Simulation summary

1. In₄Se₃S₂ (C2/m, monoclinic): MACE-MPA-0 (machine-learned potential) compression modulus 38 GPa
2. BaSn₃Pd (I4mm, tetragonal): r2SCAN+D3(BJ)-ATM N(E) within ~0.2 eV of E_F 0.324 states/eV per atom
3. Ga₄Al₃PAs₆ (R3m, rhombohedral): DFT (r2SCAN) lowest ω_opt(Γ) (< 0 if imaginary) 38.92 cm-1
4. ordered Ba₀.₂₅Sr₀.₇₅SnO₃ (P4/mmm, tetragonal): rigid-ion Morse (force field) (remark: without LO-TO splitting) maximum zone-center phonon frequency (no LO-TO splitting) 738 cm-1
5. Mn3Pt2 (P4/mmm), -1% uniaxial strain along [100]: DFT-PBEsol (remark: not the ground state; doubtful) N(E) within ~0.2 eV of E_F 0.847 states/eV per atom, spin polarization near the Fermi level 16.18 %, highest spin moment of any atom 3.704 Bohr magnetons, energy difference ΔE with respect to the unstrained lattice 1.028 meV atom⁻¹, stress along the uniaxial loading direction (positive for tension) -1.730 GPa
6. Li5Pd (P-62m): hybrid DFT (HSE06) E_f -0.2 eV per atom
7. Ba₂ScZrO₆ (Fm3̄m, cubic): DFT (LDA) (remark: without LO-TO splitting) maximum zone-center phonon frequency (no LO-TO splitting) 766 cm-1
8. HfSiC₂ (P3m1, trigonal): PET-OMAD-S+D3(BJ) (machine-learned potential) lowest ω_opt(Γ) (< 0 if imaginary) 147.0 cm-1